DFT results

| Crystal | Space group | Theory | E_g (r2SCAN, no SOC) [eV] |
|---|---|---|---|
| GaAlF4 (gallium aluminum fluoride) | #12 | r2SCAN meta-GGA | 3.96 |
| Cu3AuS2 (copper gold sulfide) | #166 | r2SCAN meta-GGA | 1.78 |
| Ba4SbAsO | Cmcm | r2SCAN meta-GGA | 0.95 |
| Ag2PSe3 | #19 | r2SCAN meta-GGA | 1.35 |